First-principles data

diamond-cubic Ge in Fd-3m, substitutional vanadium atom, at the measured lattice, charge -1, spin 1, about Td symmetry, nucleus: Ge with 3 Ge at 2.44 Å and 1 V at 2.47 Å, 2.47 Å from the atom with the most spin, mean of 4 alike by DFT-HSE06 (remark: the isotropic part lacks core polarization) → ⁷³Ge Fermi contact hyperfine interaction 26.6 MHz, ⁷³Ge axial hyperfine parameter b (defined by A∥ = a + 2b) 1.11 MHz